Sc6AgIn3 [P21/m] by DFT-r2SCAN → mean Bader basin volume (Sc) 14.3 Å³, mean Bader basin volume (Ag) 33.8 Å³, mean Bader basin volume (In) 34.8 Å³
Cu2Au7Al2 [Immm] by DFT-r2SCAN → mean Bader basin volume (Cu) 12.1 Å³, mean Bader basin volume (Au) 20.2 Å³, mean Bader basin volume (Al) 7.0 Å³
YFeCuSi2 [I-4m2, No. 119] by DFT-r2SCAN → mean Bader basin volume (Y) 14.8 Å³, mean Bader basin volume (Fe) 13.9 Å³, mean Bader basin volume (Cu) 14.0 Å³, mean Bader basin volume (Si) 17.6 Å³
Sr4Al5Ge6 [Cmc21, No. 36] by DFT-r2SCAN → mean Bader basin volume (Sr) 19.3 Å³, mean Bader basin volume (Al) 13.2 Å³, mean Bader basin volume (Ge) 35.6 Å³